1. NaGe2H3O (space group No. 164): r2SCAN+rVV10 net magnetization 0.00 Bohr magnetons per atom
2. Cu3GaTe2I2 (space group P-4m2): hybrid DFT (HSE06) net magnetization 0.00 Bohr magnetons per atom
3. ScAgH (space group P4/nmm): DFT (r2SCAN) net magnetization 0.00 Bohr magnetons per atom
4. SrNa2P4O12 (space group No. 125): DFT (r2SCAN) net magnetization 0.00 Bohr magnetons per atom
5. Cs4OCl2 (space group C2/m): r2SCAN+rVV10 net magnetization 0.00 Bohr magnetons per atom
6. BaB2S4 (space group No. 97): r2SCAN+rVV10 net magnetization 0.00 Bohr magnetons per atom
7. TiNa6Si2O9 (space group No. 36): DFT (r2SCAN) net magnetization 0.00 Bohr magnetons per atom
8. BeLi2F4 (space group No. 70): r2SCAN+rVV10 net magnetization 0.00 Bohr magnetons per atom
9. KGe7As8P3 (space group No. 26): r2SCAN+rVV10 net magnetization 0.00 Bohr magnetons per atom
10. Tl9SbTe3S3 (space group No. 1): r2SCAN+rVV10 net magnetization 0.00 Bohr magnetons per atom
11. wollastonite-type CaGeO3: DFT (r2SCAN) net magnetization 0.00 Bohr magnetons per atom
12. ZrAg2Br6 (space group No. 162): r2SCAN+rVV10 net magnetization 0.00 Bohr magnetons per atom
13. (HBr)(HI)2 (space group Cmc21): r2SCAN+rVV10 net magnetization 0.00 Bohr magnetons per atom
14. Zr4AsSBr4 (space group No. 164): vdW-DF3-opt2 net magnetization 0.00 Bohr magnetons per atom
15. La3O4Cl (space group No. 123): DFT (r2SCAN) net magnetization 0.00 Bohr magnetons per atom
16. CuAgI2 (space group No. 129): optB86b-vdW net magnetization 0.00 Bohr magnetons per atom